First-principles data

crystal	space group	case	method	result	measured
monoclinic GaAlBP$_{3}$	Cm, monoclinic	fixed GaAlBAs$_{3}$ cell	PET-OMAD-S (machine-learned potential)	bulk modulus 55 GPa	-
orthorhombic HfTa$_{2}$C	Cmmm, orthorhombic	-	DFT-HSE06	density of states within about 0.2 eV of the Fermi level 0.377 states/eV per atom; mean Fermi velocity 5.660 10⁵ m/s	-
MgGeP2	I-42d	+1% biaxial strain in the (001) plane	SCAN	hole mass (harmonic mean over directions) 0.296 m_e; energy relative to the unstrained cell 1.113 meV/atom; mean in-plane stress, positive in tension 0.826 GPa	-
cubic palladium diselenide	-	[110]–[001] shear strain: +5.4%	DFT-HSE06	calculated band gap 0.00 eV	unstrained PdSe2 (distorted pyrite-type orthorhombic, Pbca): band gap 0.4 eV
orthorhombic VCo$_{5}$Ga$_{6}$	Immm, orthorhombic	-	PBEsol+DMFT	largest lasting moment of a d shell in the paramagnet 1.786 μB; largest instantaneous moment of a d shell 2.463 μB	-
InAl2NAs2	P3m1	-	DFT-r2SCAN	formation energy -0.32 eV/atom	-
Sc6LuGaO	F-43m	-	DFT-r2SCAN	density of states within about 0.2 eV of the Fermi level 0.622 states/eV per atom	-
monoclinic Al$_{2}$TeS$_{4}$	C2/m, monoclinic	[010]–[100] shear strain: +3%	GLLB-SC	mean electron effective mass 0.49 m_e	-
H6InGaN2F6	Cm	+2% biaxial strain in the (001) plane, other dimensions held	mBJ	calculated smallest direct gap 7.782 eV	-
orthorhombic ordered SrS$_{0.25}$Se$_{0.75}$	Cmmm, orthorhombic	fixed Ba$_{4}$SSe$_{3}$ cell	PET-OMAD-S (machine-learned potential)	shear modulus (Hill average) 18.81 GPa; Young's modulus (Hill average) 44.41 GPa; Poisson's ratio (Hill average) 0.180; longitudinal speed of sound in a polycrystal 3.595 km/s; transverse speed of sound in a polycrystal 2.245 km/s; elastic Debye temperature 226.3 K	-
RuRhNiCu	Cmm2	-	PET-OMat-S (machine-learned potential)	lowest optical phonon at the zone centre (negative if imaginary) -123.8 cm⁻¹	-
monoclinic V$_{2}$ZrTiSi$_{4}$	Pm, monoclinic	-	WC	calculated band gap 0.00 eV	-
tetragonal MoCrPt$_{6}$	P4/mmm, tetragonal	-	MACE-MPA-0 (machine-learned potential)	volume 15.4 Å³/atom	-
orthorhombic PbVS$_{3}$	Cmc2$_{1}$, orthorhombic	fixed BaVS$_{3}$ cell	DFT-HSE06	largest spin moment on one atom 1.184 μB	-
orthorhombic Zr$_{2}$Ti$_{4}$GeAs$_{2}$	Amm2, orthorhombic	under biaxial strain of +1% in the (001) plane	PET-MAD-S 1.6 (machine-learned potential)	energy relative to the unstrained cell 2.218 meV/atom; mean in-plane stress, positive in tension 2.004 GPa	-
orthorhombic Hf$_{3}$Pd$_{4}$Si$_{4}$	Immm, orthorhombic	-	r2SCAN+rVV10	formation energy -0.87 eV/atom	-
RuCo2CuAl4	I4/mmm	-1.5% biaxial strain in the (001) plane	PET-OMat-S (machine-learned potential)	volume 12.4 Å³/atom	-
Cu2GeAs2	I-42d	-	PET-OMat-S (machine-learned potential)	volume 19.2 Å³/atom	-
tetragonal Ba$_{3}$ZnAs$_{2}$O	P4/mmm, tetragonal	-	DFT-PBEsol	volume 32.3 Å³/atom	-
orthorhombic Cs$_{2}$Zn$_{3}$Cd$_{5}$P$_{2}$As$_{4}$	Fmm2, orthorhombic	-	SevenNet-0 (machine-learned potential)	formation energy -0.25 eV/atom	-
Zn4Cu3	I4/mmm	-	DFT-r2SCAN	density of states within about 0.2 eV of the Fermi level 0.215 states/eV per atom	-
tetragonal Ni$_{5}$CuGa$_{4}$	P4/mmm, tetragonal	under biaxial strain of -2.4% in the (001) plane	SOGGA	density of states within about 0.2 eV of the Fermi level 0.472 states/eV per atom; mean in-plane stress, positive in tension -2.158 GPa	-
ZrPd2Ga	Fm-3m	-	HSEsol	density of states within about 0.2 eV of the Fermi level 0.489 states/eV per atom; mean Fermi velocity 5.354 10⁵ m/s	-
monoclinic Fe$_{2}$Pt$_{3}$Pd$_{7}$	C2/m, monoclinic	-	vdW-DF-cx	density of states within about 0.4 eV of the Fermi level 1.035 states/eV per atom; spin polarisation near the Fermi level -22.29 %; largest spin moment on one atom 3.214 μB	-